According to r²SCANh, In1 K1 P2 S7 (No. 5) (at 2 GPa) has a calculated band gap of 3.15 eV.
At the mBJ+SOC level, Al8 As3 P1 Sb4 (No. 5) (+1.5% uniaxial strain along [010], other dimensions held) shows a calculated band gap of 1.75 eV.
At the r2SCAN level, O6 Sc1 Ti2 V1 (No. 146) shows a calculated band gap of 0.00 eV.
At the r²SCAN+rVV10 level, C$_{12}$H$_{4}$I$_{4}$O$_{2}$S$_{4}$ (No. 2) (-1% biaxial strain in the (100) plane) shows a calculated band gap of 0.00 eV.
According to HSE06, Sr2UPbO6 (Fm-3m) has a calculated band gap of 2.32 eV.
According to HSE06, Co1 Ge1 V1 (No. 131) has a calculated band gap of 0.54 eV.
At the HSE06 level, Cl8 K1 Na1 Tl2 (No. 82) shows a calculated band gap of 3.52 eV.
According to HSE12s, Cr1 Rh2 Te4 (No. 12) has a calculated band gap of 0.00 eV.
According to LDA, BaPt2Ge (P63/mmc) has a calculated band gap of 0.00 eV.
According to PBEsol, CuHf2Sb3 (P-4m2) has a calculated band gap of 0.00 eV.
According to r²SCAN+rVV10, Ge1 Pd1 S2 Se1 (No. 12) (-0.75% biaxial strain in the (010) plane) has a calculated band gap of 1.20 eV.
According to DD-PBE0, Br3 Rb1 Yb1 (No. 221) (remark: 4f levels left out) has a calculated band gap of 6.60 eV.